Computed values

tetragonal CaCu3Ga(101) surface in I4mm by DFT (PBEsol) => E_surf 0.98 J/m^2
Zn2SiO4-III in Pnma by derived from a search for surface states (r2SCAN) (remark: may differ on a face or cut of like energy) => surface-to-bulk band gap ratio (semilocal DFT) 89 %
trigonal Ta3W12ReN24 in P-31m by DFT (r2SCAN) => atomic volume 11.0 Å³/atom
tetragonal ThPd2Ge2 in I4/mmm by DFT (r2SCAN) => net spin moment 0.00 μB per atom
Dy2O3 in Ia-3, element: O by SCAN (remark: 4f moments left out) => binding energy E_b of the least strongly bound oxygen atom 7.09 eV, decrease in cell volume on removing the least strongly bound O atom -1.4 Å3, ΔM_tot of the cell on removal of one O atom 0.00 μ_B
tetragonal V2Al5Ge in P-4m2 by DFT (r2SCAN) => net spin moment 0.00 μB per atom
monoclinic CaThSi2 in C2/c by DFT (r2SCAN) => atomic volume 24.0 Å³/atom
Cu4Al4TeS7 in P1 by SCAN => mass density 3.85 g cm⁻³
Ac2O2Te in P-3m1 by DFT (r2SCAN) => bulk modulus K 79 GPa
orthorhombic Rh5IrAs3 in Amm2 by DFT (r2SCAN) => rigidity modulus 49 GPa, Young's modulus (Y) 136 GPa
trigonal CaAs2O6 in P-31m by HSEsol => calculated E_gap 6.03 eV
Fe10O11 in C2 by r2SCAN+U+rVV10 => bulk modulus K 143 GPa